{"formula": "TbAg3(CN)6·3H2O", "sg": "P63/mcm", "xc": "r2SCAN+rVV10", "Ag-site Vzz [×10²¹ V/m²]": -31.9, "η of the EFG at Ag": 0.02, "C-site Vzz [×10²¹ V/m²]": -6.23, "η of the EFG at C": 0.07, "O-site Vzz [×10²¹ V/m²]": -15.4, "η of the EFG at O": 0.66}
{"formula": "ZrAu6Al", "sg": "C2/m", "xc": "DFT-r2SCAN", "ε2^inter(0.5 eV)": 32, "ε2^inter(0.75 eV)": 42, "ε2^inter(1 eV)": 56, "ε2^inter(1.25 eV)": 50, "ε2^inter(1.5 eV)": 36, "ε2^inter(2 eV)": 22}